First-principles data

crystal  space group  case  functional  result  lab value
orthorhombic TiGe  Cmcm  -  DFT (r2SCAN)  unit-cell edge length a 3.620 Å; unit-cell parameter b 9.569 Å; length of lattice vector c 3.689 Å; ρ_calc 6.263 g cm⁻³; average nearest-neighbor distance 2.560 Å; shortest nearest-neighbor distance 2.560 Å  TiGe (orthorhombic, Pmm2): density 5.86 g/cm³
ZnC  P-3m1  -  r²SCAN+D3(BJ)  unit-cell edge length a 2.473 Å; length of lattice vector c 9.663 Å  -
orthorhombic LaPt₃Al₂  Cmcm  -  DFT (r2SCAN)  unit-cell edge length a 10.24 Å; unit-cell parameter b 8.173 Å; length of lattice vector c 5.416 Å; ρ_calc 11.40 g cm⁻³; average nearest-neighbor distance 2.560 Å; shortest nearest-neighbor distance 2.450 Å  -
wurtzite-stannite MgCu₂SiSe₄  -  W on the Si site, 25% W doping  hybrid DFT (HSE06)  unit-cell edge length a 8.022 Å; unit-cell parameter b 6.861 Å; length of lattice vector c 6.569 Å; doped-site bond distance d_avg, averaged over the 4 nearest neighbours 2.423 Å; relative change in volume per atom 1.341 %  -
rhombohedral ordered AlP₀.₅As₀.₅  R3̄m  -  DFT (r2SCAN)  unit-cell edge length a 3.626 Å; length of lattice vector c 36.07 Å; ρ_calc 3.878 g cm⁻³; average nearest-neighbor distance 2.553 Å; shortest nearest-neighbor distance 2.516 Å  -
hexagonal SrAg₃Al₂  P6/mmm  Mg on the Ag site, 1 out of 18  DFT (r2SCAN)  unit-cell edge length a 5.780 Å; length of lattice vector c 4.284 Å; doped-site bond distance d_avg, averaged over the 8 nearest neighbours 2.859 Å; relative change in volume per atom 0.686 %  -
tetragonal Ti₄ZnGa₁₁  P4mm  Hf on the Ti site (site 2 of 4), 25% Hf doping  DFT (r2SCAN)  unit-cell edge length a 3.862 Å; length of lattice vector c 16.79 Å; doped-site bond distance d_avg, averaged over the 12 nearest neighbours 2.875 Å; relative change in volume per atom 2.239 %  -
tetragonal Hf₃Ge₂  P4/mbm  Co on the Hf site (4-fold site), 1 out of 18  DFT (r2SCAN)  unit-cell edge length a 7.052 Å; length of lattice vector c 3.719 Å; doped-site bond distance d_avg, averaged over the 4 nearest neighbours 2.755 Å; relative change in volume per atom -1.377 %  -